Sc7C2Sb3 [#65]; r²SCAN; mean Bader charge (Sc): 1.48 e; mean Bader charge (C): -2.32 e; mean Bader charge (Sb): -1.89 e
Mg6Ag10In [#162]; r²SCAN; mean Bader charge (Mg): 1.55 e; mean Bader charge (Ag): -0.89 e; mean Bader charge (In): -0.47 e
Li2AlVO4 [#2]; r2SCAN+U; mean Bader charge (Li): 0.90 e; mean Bader charge (Al): 2.58 e; mean Bader charge (V): 1.89 e; mean Bader charge (O): -1.57 e
CrRh4AuGa2 [P4/mmm]; r²SCAN; mean Bader charge (Cr): 1.03 e; mean Bader charge (Rh): -0.45 e; mean Bader charge (Au): -0.42 e; mean Bader charge (Ga): 0.60 e
Ba2CaGa2As4 [#12]; r2SCAN+rVV10; mean Bader charge (Ba): 1.33 e; mean Bader charge (Ca): 1.42 e; mean Bader charge (Ga): 0.61 e; mean Bader charge (As): -1.33 e
WMo3Te2Se6 [#156]; r2SCAN+rVV10; mean Bader charge (W): 1.19 e; mean Bader charge (Mo): 0.92 e; mean Bader charge (Te): -0.29 e; mean Bader charge (Se): -0.56 e
MoNi [Cmcm]; r²SCAN; mean Bader charge (Mo): 0.42 e; mean Bader charge (Ni): -0.42 e
AgAlCr4Te8 [F-43m]; r2SCAN+rVV10; mean Bader charge (Ag): 0.13 e; mean Bader charge (Al): 1.95 e; mean Bader charge (Cr): 1.02 e; mean Bader charge (Te): -0.77 e
V3GeC [#63]; r²SCAN; mean Bader charge (V): 1.05 e; mean Bader charge (Ge): -1.29 e; mean Bader charge (C): -1.85 e
InGa7Sb8 [#216]; r2SCAN+rVV10; mean Bader charge (In): 0.47 e; mean Bader charge (Ga): 0.38 e; mean Bader charge (Sb): -0.39 e
AuAlO2 [R-3m]; r²SCAN; mean Bader charge (Au): 0.44 e; mean Bader charge (Al): 2.58 e; mean Bader charge (O): -1.51 e
Ca2Rh2Ga3 [C2/m]; r²SCAN; mean Bader charge (Ca): 1.36 e; mean Bader charge (Rh): -1.24 e; mean Bader charge (Ga): -0.08 e
BaTaNbS6 [#143]; r2SCAN+rVV10; mean Bader charge (Ba): 1.57 e; mean Bader charge (Ta): 2.21 e; mean Bader charge (Nb): 2.04 e; mean Bader charge (S): -0.97 e
Ce2Ni3ZnSi4 [#115]; r²SCAN; mean Bader charge (Ce): 1.51 e; mean Bader charge (Ni): -0.74 e; mean Bader charge (Zn): -0.03 e; mean Bader charge (Si): -0.20 e
Zr6Fe2Ga [Immm]; r²SCAN; mean Bader charge (Zr): 0.88 e; mean Bader charge (Fe): -1.85 e; mean Bader charge (Ga): -1.57 e
RhIr(BO3)2 [R-3]; r²SCAN; mean Bader charge (Rh): 1.46 e; mean Bader charge (Ir): 1.61 e; mean Bader charge (B): 2.42 e; mean Bader charge (O): -1.32 e